Simulation summary

mBEEF run on Sn2TiTe5Se (Cm) finished: density of states within about 0.4 eV of the Fermi energy = 0.629 states/eV per atom
HSEsol+SOC run on CdGeO3 perovskite(001), 10.5-Å-thick slab finished: ionisation energy = 7.57 eV